DFT results

Within r2SCAN with the gap of HSE06, with independent particles, rhombohedral MgCa$_2$SrTe$_4$ (space group R-3m, No. 166) is found to have a film k at 248 nm of 1.94 and a refractive index n of the film at 248 nm of 2.77. Within r2SCAN, with independent particles, Bi2Ir2O7 (space group Fd-3m) is found to have a film k at 248 nm of 1.41 and a refractive index n of the film at 248 nm of 2.77. Within r2SCAN, with independent particles, Cu3Ag (space group P4/nmm) is found to have a film k at 248 nm of 1.82 and a refractive index n of the film at 248 nm of 1.50. Within r2SCAN+rVV10 with the gap of HSE06, with independent particles, orthorhombic Cu$_7$Bi$_8$AgO$_8$Se$_2$S$_6$ (space group Pmm2, No. 25) is found to have a film k at 248 nm of 1.59 and a refractive index n of the film at 248 nm of 2.77. Within r2SCAN+D4 with the gap of HSE06, with independent particles, trigonal Cu$_2$Li$_4$Te$_2$Se (space group P-3m1, No. 164) is found to have a film k at 248 nm of 1.43 and a refractive index n of the film at 248 nm of 2.76. Ti6IrNbO16 (space group C2) was studied in r2SCAN+U with the gap of HSE06, with independent particles, where its film k at 248 nm equals 1.26 and its refractive index n of the film at 248 nm equals 3.06. orthorhombic NbTaScO$_2$N$_3$ (space group Cmc2$_1$, No. 36) was studied in r2SCAN with the gap of HSE06, with independent particles, where its film k at 248 nm equals 1.38 and its refractive index n of the film at 248 nm equals 2.77. MgTaRu2 (space group Fm-3m) was studied in r2SCAN, with independent particles, where its film k at 248 nm equals 2.98 and its refractive index n of the film at 248 nm equals 1.99. Within r2SCAN, with independent particles, hexagonal Os$_3$Ru$_2$LiB$_9$ (space group P-62m, No. 189) is found to have a film k at 248 nm of 2.54 and a refractive index n of the film at 248 nm of 2.35. tetragonal NbBa$_2$O$_4$ (space group I4/mmm, No. 139) was studied in r2SCAN, with independent particles, where its film k at 248 nm equals 0.71 and its refractive index n of the film at 248 nm equals 2.41. Within r2SCAN with the gap of HSE06, with independent particles, LiSr2ReO6 (space group I4/m) is found to have a film k at 248 nm of 1.51 and a refractive index n of the film at 248 nm of 2.22. Within r2SCAN with the gap of HSE06, with independent particles, LiScS2 (space group R-3m) is found to have a film k at 248 nm of 0.77 and a refractive index n of the film at 248 nm of 2.43.